Relaxed structures from a DFT study of Cu on Ga's site at the Ga core of the 30° Shockley partial in GaSb (F-43m)

They can include metastable forms and reference structures, such as a clean host or a free molecule. Learned potentials proposed many of the starting structures, and made any amorphous part.

The defect in the dipole's cell (CuGa287Sb288, charge -2), relaxed in r2SCAN:
576
Lattice="23.1983 -21.2788 1.0439 21.9976 21.2788 -0.9209 0 0 17.3492" pbc="T T T"
Sb 13.518 10.179 -0.388
Ga 31.076 11.066 -0.308
Sb 18.606 6.635 -0.187
Sb 26.135 6.622 -0.153
Ga 21.114 7.512 -0.152
Ga 28.628 7.507 -0.213
Sb 21.087 10.168 -0.173
Sb 28.593 10.158 -0.223
Ga 23.591 11.048 -0.167
Ga 16.042 11.055 -0.247
Sb 16.068 13.719 -0.229
Ga 26.091 14.59 -0.168
Sb 23.718 3.083 -0.057
Ga 18.676 3.981 -0.104
Ga 26.209 3.969 -0.086
Sb 23.592 13.704 -0.138
Ga 18.588 14.6 -0.15
Sb 26.119 17.245 -0.092
Sb 18.652 17.259 -0.066
Ga 21.173 18.154 -0.036
Sb 21.354 -0.45 0.092
Ga 16.461 0.449 0.079
Ga 23.845 0.431 0.079
Sb 19.01 -3.985 0.236
Ga 21.504 -3.101 0.204
Sb 14.019 -0.485 0.174
Ga 14.04 -3.143 0.319
Ga 29.08 -3.092 0.281
Sb 31.697 -7.504 0.431
Ga 11.609 -6.82 0.501
Ga 34.211 -6.548 0.539
Sb 11.627 -4.208 0.512
Sb 34.249 -3.867 0.456
Sb 9.08 -7.581 0.64
Ga 6.607 -3.129 0.769
Ga 36.823 -3.045 0.865
Sb 6.645 -0.455 0.926
Ga 4.208 0.478 1.03
Sb 44.582 -0.459 1.168
Sb 36.967 -0.411 1.168
Ga 42.101 0.441 1.228
Sb 4.555 3.117 1.271
Ga 7.112 3.981 1.343
Sb 7.178 6.642 1.461
Ga 37.303 4.113 1.563
Sb 37.373 6.737 1.631
Ga 9.717 7.498 1.683
Cu 34.874 0.715 1.8
Sb 12.367 3.038 1.841
Sb 34.883 3.173 1.785
Ga 32.37 7.562 1.807
Sb 32.344 10.202 1.833
Ga 12.254 11.096 1.754
Sb 14.811 6.631 1.87
Sb 29.893 6.638 1.945
Sb 17.312 10.175 1.935
Sb 10.363 -0.669 2.012
Ga 14.867 3.971 1.977
Ga 29.954 3.983 1.997
Sb 22.376 6.624 2.025
Ga 17.327 7.515 1.966
Ga 24.876 7.504 2.014
Sb 24.843 10.158 1.997
Ga 27.34 11.039 1.954
Ga 19.825 11.053 1.993
Sb 19.84 13.712 2.02
Sb 27.332 13.689 1.981
Ga 22.349 14.596 2.041
Sb 19.95 3.09 2.087
Sb 27.474 3.084 2.084
Ga 22.449 3.971 2.097
Sb 22.4 17.253 2.123
Ga 24.906 18.151 2.105
Sb 25.155 -0.453 2.236
Ga 27.654 0.43 2.199
Sb 20.254 -18.169 2.348
Ga 22.756 -17.27 2.319
Sb 17.617 -0.45 2.306
Sb 32.744 -0.398 2.297
Ga 12.736 0.439 2.291
Ga 20.104 0.442 2.26
Sb 22.829 -14.614 2.41
Ga 25.341 -13.73 2.423
Ga 22.839 -6.637 2.439
Sb 22.781 -3.984 2.378
Ga 17.757 -3.102 2.406
Ga 25.284 -3.106 2.384
Ga 17.864 -13.684 2.473
Sb 25.367 -11.072 2.46
Sb 17.864 -11.041 2.511
Ga 20.36 -10.165 2.462
Ga 27.883 -10.194 2.51
Sb 20.337 -7.515 2.455
Sb 27.879 -7.535 2.491
Ga 15.317 -6.659 2.54
Sb 15.276 -4.008 2.494
Sb 30.365 -3.989 2.482
Ga 32.861 -3.027 2.547
Ga 30.393 -6.645 2.573
Ga 10.337 -3.256 2.619
Sb 32.942 -11.102 2.676
Ga 12.849 -10.214 2.655
Sb 12.835 -7.573 2.693
Sb 35.473 -7.503 2.739
Ga 7.825 -6.711 2.825
Sb 7.842 -4.07 2.883
Ga 38.003 -6.654 2.973
Sb 38.053 -3.994 3.043
Ga 8.099 0.457 2.987
Ga 40.59 -3.119 3.151
Sb 3.046 -0.461 3.204
Ga 0.573 0.452 3.263
Ga 38.313 0.465 3.304
Sb 40.795 -0.453 3.363
Sb 8.424 3.072 3.497
Sb 38.52 3.124 3.671
Ga 36.115 7.566 3.825
Ga 10.994 3.878 3.936
Ga 33.618 4.121 3.888
Sb 10.993 6.569 3.884
Sb 13.518 10.177 3.95
Sb 33.607 6.745 3.982
Ga 13.511 7.498 4.012
Ga 31.092 11.061 4.021
Ga 28.635 7.518 4.117
Sb 28.599 10.169 4.111
Ga 16.038 11.06 4.092
Sb 16.059 13.728 4.111
Sb 16.158 3.089 4.187
Sb 31.195 3.113 4.175
Ga 18.67 3.97 4.237
Ga 26.209 3.97 4.242
Sb 18.6 6.627 4.151
Sb 26.143 6.625 4.18
Ga 21.11 7.508 4.186
Sb 21.088 10.166 4.162
Ga 23.593 11.049 4.169
Sb 23.605 13.707 4.196
Ga 18.58 14.602 4.189
Ga 26.108 14.595 4.167
Sb 26.158 17.253 4.241
Ga 31.311 0.452 4.314
Sb 23.721 3.085 4.274
Sb 18.635 17.261 4.272
Ga 21.154 18.153 4.303
Sb 21.402 -0.453 4.412
Sb 28.846 -0.46 4.427
Ga 16.298 0.445 4.445
Ga 23.887 0.434 4.391
Sb 23.988 -18.165 4.479
Ga 19.016 -17.27 4.536
Ga 26.51 -17.268 4.495
Ga 21.515 -3.104 4.537
Sb 19.08 -14.611 4.623
Sb 26.591 -14.612 4.594
Ga 21.58 -13.724 4.589
Sb 21.599 -11.067 4.627
Ga 24.107 -10.185 4.627
Sb 24.092 -7.529 4.616
Ga 26.604 -6.653 4.646
Ga 19.079 -6.643 4.627
Sb 19.023 -3.992 4.57
Sb 26.553 -3.996 4.576
Ga 29.065 -3.111 4.614
Sb 13.801 -0.482 4.564
Ga 29.117 -13.734 4.665
Sb 29.154 -11.071 4.69
Ga 16.606 -10.179 4.694
Sb 16.585 -7.532 4.692
Ga 14.015 -3.125 4.661
Sb 14.118 -11.081 4.789
Ga 31.68 -10.189 4.821
Sb 31.692 -7.514 4.767
Ga 11.547 -6.645 4.848
Sb 34.218 -3.909 4.773
Ga 34.214 -6.589 4.881
Sb 11.525 -3.978 4.864
Sb 9.073 -7.572 4.975
Ga 6.668 -3.142 5.098
Ga 36.768 -3.11 5.211
Sb 6.913 -0.479 5.203
Ga 4.413 0.451 5.321
Sb 44.483 -0.456 5.518
Sb 37.094 -0.445 5.528
Ga 41.998 0.452 5.576
Sb 4.584 3.107 5.599
Ga 7.126 3.974 5.664
Sb 7.189 6.639 5.788
Ga 37.363 4.065 5.891
Ga 34.819 0.712 6.002
Sb 37.358 6.704 5.976
Ga 9.724 7.495 6.017
Sb 34.843 3.306 6.099
Ga 12.256 11.089 6.095
Sb 12.33 3.022 6.194
Sb 14.801 6.617 6.212
Ga 32.356 7.574 6.171
Sb 32.341 10.211 6.181
Ga 14.847 3.951 6.323
Ga 29.928 3.997 6.328
Sb 29.88 6.649 6.287
Ga 17.32 7.506 6.303
Ga 24.879 7.501 6.347
Sb 17.311 10.168 6.267
Sb 24.843 10.155 6.332
Ga 19.825 11.049 6.327
Ga 27.339 11.033 6.292
Sb 19.845 13.709 6.349
Sb 27.327 13.682 6.324
Sb 19.957 3.088 6.421
Sb 27.455 3.086 6.423
Ga 22.454 3.969 6.433
Sb 22.38 6.622 6.359
Ga 22.354 14.596 6.371
Sb 22.41 17.254 6.445
Ga 24.916 18.157 6.425
Sb 17.649 -0.455 6.577
Sb 25.102 -0.461 6.595
Sb 32.567 -0.458 6.555
Ga 20.13 0.44 6.556
Ga 27.578 0.432 6.569
Sb 20.235 -18.166 6.691
Ga 22.745 -17.268 6.659
Sb 22.822 -14.612 6.749
Sb 22.77 -3.992 6.721
Ga 17.76 -3.107 6.729
Ga 25.271 -3.113 6.725
Ga 17.854 -13.704 6.811
Ga 25.334 -13.724 6.762
Sb 25.366 -11.067 6.797
Ga 20.352 -10.177 6.803
Sb 20.327 -7.524 6.799
Sb 27.882 -7.53 6.829
Ga 22.829 -6.646 6.781
Sb 15.281 -4.014 6.814
Sb 30.363 -3.981 6.825
Ga 12.583 0.429 6.787
Sb 17.853 -11.057 6.853
Ga 27.885 -10.19 6.85
Ga 15.323 -6.663 6.865
Ga 30.401 -6.644 6.913
Ga 32.895 -3.102 6.903
Sb 32.943 -11.105 7.014
Ga 12.848 -10.217 6.956
Sb 12.839 -7.579 6.958
Sb 35.472 -7.511 7.088
Ga 10.308 -3.251 7.142
Ga 7.819 -6.722 7.168
Ga 37.996 -6.644 7.317
Sb 7.819 -4.084 7.255
Sb 38.033 -3.974 7.408
Ga 40.578 -3.116 7.492
Sb 3.092 -0.452 7.457
Ga 0.613 0.455 7.527
Ga 7.937 0.48 7.488
Sb 40.724 -0.447 7.734
Sb 10.295 -0.663 7.758
Ga 38.226 0.489 7.845
Sb 8.388 3.089 7.851
Sb 38.501 3.141 8.062
Sb 10.986 6.574 8.226
Ga 36.108 7.573 8.173
Ga 10.974 3.887 8.286
Ga 33.604 4.059 8.349
Sb 33.612 6.704 8.319
Sb 13.52 10.175 8.288
Ga 13.507 7.498 8.352
Ga 16.042 11.056 8.423
Ga 31.075 11.067 8.36
Sb 16.07 13.723 8.438
Sb 16.178 3.085 8.521
Sb 31.157 3.126 8.511
Sb 18.609 6.631 8.485
Sb 26.132 6.623 8.521
Ga 21.116 7.51 8.521
Ga 28.623 7.51 8.466
Sb 21.089 10.166 8.499
Sb 28.592 10.16 8.452
Ga 23.593 11.046 8.506
Sb 23.595 13.702 8.533
Ga 18.592 14.599 8.518
Ga 26.093 14.588 8.505
Sb 23.714 3.082 8.617
Ga 18.679 3.978 8.57
Ga 26.204 3.969 8.591
Sb 26.122 17.243 8.579
Sb 18.654 17.258 8.595
Ga 21.175 18.155 8.628
Sb 28.854 -0.46 8.741
Ga 23.837 0.429 8.749
Ga 31.315 0.485 8.698
Sb 23.998 -18.165 8.804
Ga 26.52 -17.269 8.819
Sb 14.023 -0.485 8.849
Sb 21.348 -0.453 8.765
Ga 16.466 0.448 8.754
Ga 19.012 -17.269 8.884
Sb 26.596 -14.613 8.921
Ga 21.576 -13.726 8.929
Sb 19.007 -3.989 8.91
Sb 26.549 -3.996 8.912
Ga 21.501 -3.104 8.878
Sb 19.073 -14.612 8.968
Ga 29.125 -13.743 8.997
Sb 21.599 -11.07 8.965
Sb 29.156 -11.076 9.027
Ga 16.594 -10.183 9.033
Ga 24.107 -10.187 8.966
Sb 16.568 -7.533 9.033
Sb 24.094 -7.531 8.954
Ga 26.605 -6.653 8.984
Ga 19.063 -6.642 8.967
Ga 14.041 -3.143 8.994
Ga 29.059 -3.111 8.962
Sb 14.094 -11.058 9.126
Sb 31.691 -7.513 9.11
Sb 34.233 -3.9 9.147
Ga 31.681 -10.19 9.159
Ga 11.609 -6.821 9.176
Ga 34.211 -6.584 9.224
Sb 11.628 -4.209 9.187
Sb 9.079 -7.581 9.311
Ga 6.609 -3.13 9.44
Ga 36.778 -3.036 9.588
Sb 6.649 -0.456 9.594
Ga 4.213 0.478 9.693
Sb 44.573 -0.456 9.815
Ga 42.091 0.449 9.869
Sb 4.557 3.117 9.943
Sb 36.909 -0.38 10.014
Ga 7.113 3.981 10.017
Sb 7.18 6.642 10.136
Ga 37.309 4.064 10.278
Sb 37.351 6.701 10.321
Ga 9.718 7.497 10.359
Ga 12.258 11.091 10.432
Sb 12.368 3.037 10.516
Sb 34.827 3.227 10.511
Sb 14.812 6.629 10.545
Ga 32.35 7.583 10.494
Sb 32.337 10.218 10.507
Sb 29.883 6.641 10.627
Ga 17.329 7.511 10.637
Sb 17.315 10.17 10.602
Ga 27.339 11.039 10.631
Sb 10.364 -0.669 10.686
Ga 14.868 3.97 10.651
Ga 29.942 3.986 10.715
Sb 22.377 6.624 10.701
Ga 24.877 7.504 10.692
Sb 24.843 10.158 10.672
Ga 19.827 11.051 10.664
Sb 19.844 13.71 10.688
Sb 27.331 13.69 10.656
Ga 22.352 14.596 10.711
Sb 19.952 3.089 10.764
Sb 27.462 3.087 10.766
Ga 22.451 3.969 10.776
Sb 22.403 17.253 10.789
Ga 24.908 18.151 10.774
Sb 25.121 -0.459 10.92
Sb 32.512 -0.44 10.879
Ga 20.109 0.441 10.939
Ga 27.603 0.434 10.902
Sb 20.252 -18.168 11.024
Ga 22.757 -17.269 10.99
Sb 17.62 -0.45 10.982
Ga 12.738 0.439 10.965
Sb 22.828 -14.614 11.084
Ga 25.341 -13.73 11.097
Sb 25.367 -11.072 11.135
Ga 20.351 -10.177 11.139
Sb 20.33 -7.525 11.13
Ga 22.832 -6.644 11.116
Sb 22.773 -3.991 11.054
Ga 17.757 -3.102 11.081
Ga 25.275 -3.112 11.065
Ga 17.847 -13.706 11.155
Sb 17.852 -11.058 11.188
Ga 27.884 -10.194 11.186
Sb 27.877 -7.534 11.167
Ga 15.316 -6.659 11.215
Sb 15.276 -4.009 11.169
Sb 30.351 -3.986 11.168
Ga 32.858 -3.064 11.238
Ga 12.849 -10.215 11.333
Ga 30.394 -6.646 11.255
Ga 10.336 -3.255 11.293
Sb 32.944 -11.103 11.353
Sb 12.835 -7.574 11.368
Sb 35.482 -7.509 11.422
Ga 34.81 0.711 11.353
Ga 7.824 -6.709 11.497
Ga 38.013 -6.655 11.643
Sb 7.841 -4.069 11.556
Sb 38.072 -3.993 11.723
Ga 8.097 0.456 11.661
Ga 40.616 -3.125 11.822
Sb 3.053 -0.461 11.863
Ga 0.583 0.455 11.913
Sb 40.885 -0.468 12.029
Ga 38.419 0.404 12.101
Sb 8.423 3.07 12.171
Sb 38.536 3.089 12.38
Ga 36.111 7.565 12.516
Ga 10.993 3.877 12.611
Sb 10.994 6.568 12.559
Sb 13.52 10.175 12.627
Ga 33.63 4.175 12.68
Sb 33.59 6.783 12.66
Ga 13.512 7.496 12.688
Ga 31.086 11.071 12.699
Sb 18.6 6.629 12.826
Ga 28.633 7.518 12.805
Sb 21.087 10.167 12.837
Sb 28.597 10.17 12.79
Ga 16.043 11.05 12.759
Ga 23.593 11.051 12.844
Sb 16.07 13.713 12.775
Ga 26.105 14.597 12.842
Sb 16.158 3.089 12.863
Sb 31.216 3.093 12.858
Ga 18.67 3.972 12.913
Ga 26.211 3.969 12.934
Sb 26.142 6.624 12.86
Ga 21.11 7.509 12.862
Sb 23.603 13.709 12.871
Ga 18.588 14.593 12.86
Sb 18.651 17.25 12.944
Sb 26.153 17.256 12.916
Sb 23.722 3.085 12.956
Ga 21.165 18.15 12.973
Sb 23.99 -18.163 13.148
Sb 21.402 -0.452 13.097
Sb 28.821 -0.455 13.108
Ga 16.299 0.446 13.121
Ga 23.888 0.435 13.089
Ga 31.294 0.413 13.07
Ga 19.017 -17.269 13.215
Ga 26.512 -17.266 13.166
Sb 19.022 -3.992 13.245
Ga 21.514 -3.104 13.216
Sb 13.801 -0.481 13.239
Sb 19.082 -14.612 13.302
Sb 26.594 -14.61 13.267
Ga 21.582 -13.724 13.264
Ga 29.12 -13.731 13.339
Sb 21.6 -11.067 13.302
Ga 24.107 -10.185 13.302
Sb 24.092 -7.529 13.292
Ga 26.603 -6.652 13.323
Ga 19.078 -6.643 13.303
Sb 26.55 -3.997 13.254
Ga 14.014 -3.124 13.335
Ga 29.057 -3.102 13.307
Sb 29.158 -11.066 13.365
Ga 16.606 -10.179 13.37
Sb 16.585 -7.532 13.367
Sb 31.702 -7.504 13.444
Sb 14.119 -11.082 13.465
Ga 31.685 -10.181 13.496
Ga 11.546 -6.642 13.522
Sb 11.524 -3.976 13.538
Sb 34.253 -3.88 13.459
Ga 34.223 -6.565 13.551
Sb 9.07 -7.564 13.65
Ga 6.665 -3.142 13.772
Ga 36.828 -3.08 13.898
Sb 6.906 -0.479 13.877
Ga 34.917 0.704 13.88
Ga 4.404 0.452 13.995
Sb 44.538 -0.462 14.181
Ga 42.076 0.454 14.24
Sb 37.223 -0.459 14.296
Sb 4.581 3.108 14.273
Ga 7.124 3.974 14.338
Sb 7.189 6.639 14.462
Ga 37.35 4.059 14.577
Sb 37.367 6.699 14.655
Ga 9.724 7.496 14.69
Sb 34.879 3.211 14.767
Ga 12.255 11.099 14.767
Sb 12.329 3.022 14.868
Sb 14.8 6.617 14.888
Ga 32.348 7.595 14.856
Sb 17.311 10.169 14.943
Sb 32.337 10.226 14.857
Ga 14.846 3.951 14.998
Ga 29.958 3.975 15.017
Sb 22.378 6.625 15.036
Sb 29.887 6.635 14.965
Ga 17.319 7.507 14.978
Ga 24.878 7.504 15.026
Sb 24.841 10.157 15.009
Ga 19.825 11.05 15.004
Ga 27.338 11.036 14.969
Sb 19.844 13.709 15.029
Sb 27.325 13.685 15
Ga 22.353 14.597 15.048
Sb 19.956 3.091 15.098
Sb 27.473 3.085 15.107
Ga 22.453 3.971 15.112
Sb 22.408 17.255 15.125
Ga 24.914 18.159 15.104
Sb 32.778 -0.364 15.164
Ga 20.128 0.442 15.237
Ga 22.752 -17.264 15.331
Sb 17.648 -0.454 15.253
Sb 25.127 -0.455 15.286
Ga 27.615 0.432 15.283
Sb 20.248 -18.162 15.365
Sb 22.83 -14.608 15.422
Ga 25.34 -13.718 15.436
Sb 22.774 -3.988 15.397
Ga 17.76 -3.105 15.405
Ga 25.275 -3.108 15.405
Ga 17.856 -13.7 15.488
Sb 17.857 -11.053 15.528
Sb 25.373 -11.061 15.471
Ga 20.355 -10.173 15.479
Ga 27.891 -10.18 15.524
Sb 20.331 -7.521 15.474
Sb 27.894 -7.518 15.502
Ga 15.323 -6.66 15.54
Ga 22.833 -6.641 15.457
Sb 15.28 -4.011 15.488
Sb 30.394 -3.953 15.497
Ga 12.579 0.429 15.462
Ga 12.848 -10.21 15.629
Sb 12.839 -7.574 15.631
Ga 30.413 -6.619 15.585
Ga 32.913 -3.008 15.559
Sb 32.945 -11.104 15.688
Sb 35.474 -7.501 15.76
Ga 7.817 -6.721 15.847
Ga 10.305 -3.25 15.817
Sb 7.817 -4.083 15.931
Ga 38.012 -6.671 15.981
Sb 38.069 -4.018 16.066
Sb 3.094 -0.451 16.14
Ga 40.601 -3.125 16.163
Ga 0.616 0.455 16.218
Ga 7.93 0.479 16.165
Sb 10.29 -0.662 16.432
Sb 40.853 -0.465 16.394
Ga 38.398 0.461 16.516
Sb 8.385 3.088 16.526
Sb 38.525 3.132 16.732
Ga 36.11 7.589 16.838
Sb 10.985 6.574 16.9
Ga 10.972 3.886 16.96
Ga 33.667 4.054 17.005
Sb 33.625 6.698 16.97
Ga 13.505 7.501 17.025
Sb 16.176 3.085 17.196
Sb 31.217 3.103 17.185
Sb 28.984 -0.438 17.416
Ga 31.515 0.455 17.402
Sb 23.998 -18.163 17.481
Ga 26.52 -17.268 17.495
Ga 19.015 -17.262 17.557
Sb 19.086 -14.605 17.64
Sb 26.597 -14.611 17.596
Ga 21.585 -13.719 17.602
Sb 21.607 -11.063 17.639
Ga 24.113 -10.18 17.639
Sb 24.103 -7.523 17.627
Ga 19.066 -6.637 17.641
Sb 26.568 -3.984 17.584
Ga 29.126 -13.74 17.671
Sb 29.159 -11.072 17.701
Ga 16.598 -10.175 17.706
Sb 16.572 -7.527 17.707
Ga 26.615 -6.642 17.656
Sb 14.098 -11.046 17.796
Ga 31.683 -10.181 17.83
